DFT-r2SCAN predicts that Mn2SeS (P4/nmm) has a magnetic moment of 0.00 μB/atom.

r2SCAN+rVV10 gives MnSb2 (I212121) a magnetic moment of 0.00 μB/atom.

r2SCAN+rVV10 gives Br6 Cs2 Sc1 Tl1 (Fm-3m) a magnetic moment of 0.00 μB/atom.

r2SCAN+rVV10 gives Cs3 Hg1 K1 Se3 (Cc) a magnetic moment of 0.00 μB/atom.

DFT-r2SCAN predicts that Fe1 Ge1 Ni1 (F-43m) has a magnetic moment of 1.31 μB/atom.

DFT-r2SCAN gives In1 Pd2 (P6_3/mmc) a magnetic moment of 0.00 μB/atom.

DFT-r2SCAN predicts that Co1 Fe2 Pd1 (R-3m) has a magnetic moment of 2.05 μB/atom.

DFT-r2SCAN gives Co3 Ni1 (Pnma) a magnetic moment of 1.54 μB/atom.

DFT-r2SCAN gives B7 C9 Ce4 (Pmm2) a magnetic moment of 0.00 μB/atom.

DFT-r2SCAN predicts that Ir1 Mn2 (Cmcm) has a magnetic moment of 0.00 μB/atom.

DFT-PBE gives CdBe4S5 (I-4) a magnetic moment of 0.00 μB/atom.

DFT-r2SCAN predicts that Bi3 Ca1 O4 Te2 (Amm2) has a magnetic moment of 0.00 μB/atom.

DFT-PBE gives Mn3 Ni2 O8 (C2/m) a magnetic moment of 0.38 μB/atom.

DFT-HSE06 predicts that Ca2SiB2O7 (P21) has a magnetic moment of 0.00 μB/atom.

DFT-HSE06 gives Mg3 N2 (P4_2/nmc) a magnetic moment of 0.00 μB/atom.

HSEsol gives Tl2GeS3 (P-1) a magnetic moment of 0.00 μB/atom.